Simulation summary

formula	system	method	remark	log10(k<sub>f</sub>/s⁻¹) at 200 °C	log10(k<sub>f</sub>/s⁻¹) at 300 °C	log10(k<sub>f</sub>/s⁻¹) at 400 °C	log10 of the backward rate constant in site⁻¹ s⁻¹ at 300 °C and unit coverages
dissociation of adsorbed acac into adsorbed CH<sub>3</sub>C(O)CHC(CH<sub>2</sub>)O and H on Ir(100)	acac: acetylacetonate	harmonic transition-state theory on rev-vdW-DF2	this method missed its lab check on barriers	7.8	8.6	9.1	3.7